elementary step CH3CH2CH2* → CH3CHCH2* + H* on Si-terminated MoSi2(10-11) (hexagonal phase) by RPBE//rev-vdW-DF2 (remark: the surface itself rearranges; the barrier may be too low, as DFT didn't follow the whole path) -> activation barrier from the adsorbed reactant 1.61 eV